Calculated properties

According to r²SCAN, La2Dy2Mg2InAl [P-4m2] has a crystallographic density Dx of 5.94 g/cm^3 and a N(EF) of 0.667 per eV per atom.
According to r2SCAN+rVV10, Bi [Im-3m] (no spin) has a crystallographic density Dx of 11.35 g/cm^3, a crystal binding energy relative to isolated atoms of 2.34 eV atom⁻¹ and a N(EF) of 0.62 per eV per atom. When Bi (A7, R-3m) is measured, the density is 9.8 g/cm³ (293 K). When Bi (R-3m) is measured, the cohesive energy is 209.2 kJ/mol (atomization enthalpy at 298 K).
According to r2SCAN+rVV10, Ag2CuPO4 [P-1] has a crystallographic density Dx of 6.28 g/cm^3, a signed distance to the hull of all other phases (positive above) of 58 meV per atom, a crystal binding energy relative to isolated atoms of 4.46 eV atom⁻¹ and a N(EF) of 0.24 per eV per atom.
At the r²SCAN level, LiFe3Co3P4 [No. 187] shows a crystallographic density Dx of 6.26 g/cm^3, a signed distance to the hull of all other phases (positive above) of -6 meV per atom, a crystal binding energy relative to isolated atoms of 4.44 eV atom⁻¹ and a N(EF) of 0.23 per eV per atom.